Cl on C's site next to Ti on Si's site in 4H-SiC [P63mc] (4H polytype, charge +2, spin 1/2, on the quasi-cubic site of C and the quasi-cubic site of Si, about Cs symmetry, nucleus: Ti with 4 C at 1.96 to 2.34 Å, 1 Cl at 2.42 Å and 1 Si at 2.62 Å, part of the defect and with the most spin) was studied in r2SCAN on HSE06 geometries, where its N↑ − N↓ in the atom's Voronoi cell equals 0.681 electrons.
F on O's site next to F on O's site in HfO2 [Pca21] (charge +1, spin 1/2, on the O site with 3 Hf at a mean 2.10 Å and the O site with 3 Hf at a mean 2.10 Å, about C1 symmetry, nucleus: Hf with 5 O at 2.05 to 2.31 Å and 2 F at 2.17 to 2.31 Å, with the most spin) was studied in r2SCAN on HSE06 geometries (remark: this charge is never the stable one; the electron may be partly the host's own), where its N↑ − N↓ in the atom's Voronoi cell equals 0.264 electrons.